First-principles data

Compound; Space group; Case; experiment; Functional; Remark; ΔHf [eV per atom]
SnMoTeO8; P3m1; -; -; r²SCAN; doubtful: it includes the strain energy of another functional's geometry; -1.5
PtCu3Al4; P4/mmm; -; -; PBEsol; -; -0.4
MnNbP2; #164; -; -; PBE; -; -0.8
TaPbS2; #194; -; -; WC; doubtful: it includes the strain energy of another functional's geometry; -0.9
NiIn4; #139; -; -; PBE; -; 0.0
ZrTaCN; #123; -; -; PBE; -; -1.0
RbInH4; I-4m2; -; -; MACE-MPA-0+D3(BJ) (machine-learned potential); -; -0.1
AlPb2NbO6; Amm2; Amm2 order with 67% unlike pairs; -; SevenNet-0+D3(BJ) (machine-learned potential); -; -2.2
La2YAl3O9; #164; -; -; r²SCAN+D3(BJ)-ATM; -; -3.6
Pb3SnTi2O9; P4/mmm; -; -; r²SCAN; doubtful: it includes the strain energy of another functional's geometry; -2.2
MnFe2; #69; -; -; PET-OMat-S (machine-learned potential); -; 0.1
In6Al2N7Sb; #8; -; -; PBE; -; 0.0
Y2InBN4; #8; -; -; revPBE; doubtful: it includes the strain energy of another functional's geometry; -0.8
monoclinic Ga2S3; Cc; -; formation enthalpy -122.8 kcal/mol (298 K); PBEsol; -; -0.7
ScTaO4; #115; -; -; LDA; -; -3.5
Ba3SiSe; #221; -; -; SevenNet-0 (machine-learned potential); -; -0.6